First-principles data

* an O vacancy near the interface of nitrided SiO2 on the polar faces of 4H-SiC, 2.3 Å into the amorphous SiO2 from interface 2, the C face, (000-1), of 4H-SiC against nitrided SiO2, at a site bonded to 2 Si: HSE06 (remark: one site in one model; shallow levels aren't counted) thermodynamically stable charge state with E_F at the 4H-SiC valence band maximum 2 e, stable defect charge in the n-type limit (E_F = E_CBM) of 4H-SiC 0.00 e